Simulation summary

When RbYTe2 (space group #194) is calculated with r2SCAN, the optical permittivity ε_opt is 5.79.
When ScZr2O5Br (space group #59) is calculated with r2SCAN, the optical permittivity ε_opt is 4.50.